DFT results

The band of the antisymmetric N-C stretch of CH2 bonded to C and N (mixed with the skeletal bend at CH2 bonded to two C; one mode per cell) at the reacting site after the step O-H* + SiMe3(NC4H8) → O-SiMe2(NC4H8)* + CH4 on hydroxylated (101) face of α-cristobalite SiO2 with 4.9 OH nm⁻² present as single silanols (cell covering 1.6 square nanometres) was studied in GGA-PBEsol (remark: the product may have lower forms), where its avg. bond length (stretching bonds) equals 1.480 Å.